Simulation summary

otherwise adsorbate-free InP(001)-2×4 with cation–anion mixed dimers, reaction AsH2C(CH3)3(g) + Cl* → AsHC(CH3)3* + HCl(g) (exchange with a surface group; the molecule's H atom bonds to the surface group's Cl atom, and the rest of the molecule stays on the surface) at a surface In atom, a neighbouring P bears H, 2.77 nm² cell by r²SCAN+rVV10 -> TS bond length of the new H-Cl bond 1.50 Å, TS bond length of the scissile As-H bond 1.92 Å, TS bond length of the scissile In-Cl bond 2.77 Å, lower limit for the imaginary reaction-coordinate frequency of the activated complex 215 cm-1